Crystal & Space group & Case & Method & Remark & Cell volume per atom [A^3/atom] \\
\hline
F & Cmce & at 8 GPa & SevenNet-0+D3(BJ) (machine-learned potential) & doubtful: it relaxed to a cell whose proportions differ from the given one's by over 8% & 10.9 \\
ScPd2Li & Fm-3m & - & r2SCAN meta-GGA & - & 15.8 \\